First-principles data

Pd2Si (P-62m), dissolved Al, rich limits set by the pure elements or spontaneous vacancies, ignoring other compounds | RPBE on r²SCAN geometries (remark: not checked against measurements; this route is in doubt) | activation energy for interstitial diffusion at equilibrium under Pd-rich conditions, referenced to the most stable site 4.80 eV | activation energy for interstitial diffusion at equilibrium under Si-rich conditions, referenced to the most stable site 3.08 eV
clean, distorted cubic TaN(100) surface, S atom (bonded to 2 H, and to Ta of the surface) of intact adsorbed H2S, coverage 0.65 per nm² | r²SCAN+rVV10 (remark: the thin slab distorts; the surface is metastable, as it has a lower form; at best metastable, as a reacted form is lower) | interatomic distance between bonded S and H atoms 1.35 Å | adsorbate–substrate bond distance d(S–Ta) 2.63 Å | vertical distance above the highest heavy atom of the adsorbate-free surface 2.0 Å